Calculated properties

surface reaction MoOCl_ads → MoO_ads + Cl_ads on single-crystal Mo(111); r2SCAN+rVV10//rev-vdW-DF2 (remark: the same calculation in rev-vdW-DF2 missed its lab check); intrinsic activation energy of the surface step, from the adsorbed reactant: 0.37 eV